DFT results

crystal & space group & case & functional & remark & result \\
\hline
AlCdGaS$_{2}$SeTe & P1 & - & r2SCAN+SOC & doubtful & hole effective mass (harmonic mean over directions) 0.451 mₑ \\
MgO$_{4}$Sn$_{3}$ & Amm2 & - & r2SCAN+rVV10 & - & hole effective mass (harmonic mean over directions) 0.768 mₑ \\
CaAlGa3O7 & P1 & - & LDA & doubtful & hole effective mass (harmonic mean over directions) 1.669 mₑ \\
Be$_{2}$P$_{2}$Sr & P-3m1 & - & BEEF-vdW & - & hole effective mass (harmonic mean over directions) 0.293 mₑ \\
ClI$_{4}$Rb$_{5}$ & Immm & - & MGGAC & - & hole effective mass (harmonic mean over directions) 1.683 mₑ \\
AuPSr$_{2}$ & R3m & - & PBEsol & doubtful & hole effective mass (harmonic mean over directions) 1.592 mₑ \\
Au$_{2}$Cs$_{3}$P$_{2}$Rb & Pm & - & OFR2 & - & hole effective mass (harmonic mean over directions) 1.043 mₑ \\
C$_{2}$CaN$_{4}$Zn & R-3m & periodic 1/1 multilayer & r2SCAN & - & hole effective mass (harmonic mean over directions) 0.973 mₑ \\
GePd$_{2}$S$_{6}$Si & Cm & - & rVV10 & - & hole effective mass (harmonic mean over directions) 0.999 mₑ; Voigt–Reuss–Hill shear modulus 13.09 GPa; VRH Young's modulus 34.34 GPa; frequency of the highest optical mode at Γ in the computed cell 516.2 cm^-1; alloy formation enthalpy from the C2/m parent compounds PdGeS$_{3}$ and PdSiS$_{3}$ 1.228 meV per atom; ν$_{VRH}$ 0.311 \\
K$_{3}$NaO$_{10}$S$_{4}$ & Pm & - & r2SCAN & doubtful & hole effective mass (harmonic mean over directions) 8.133 mₑ \\
CdMgS$_{2}$Te$_{3}$Zn$_{3}$ & Cm & - & WC & doubtful & hole effective mass (harmonic mean over directions) 0.241 mₑ \\
Cd$_{5}$PbTe$_{6}$ & R3 & - & PBEsol & - & hole effective mass (harmonic mean over directions) 0.668 mₑ; Voigt–Reuss–Hill shear modulus 7.54 GPa; VRH Young's modulus 21.10 GPa; C11 49.28 GPa; C12 33.91 GPa \\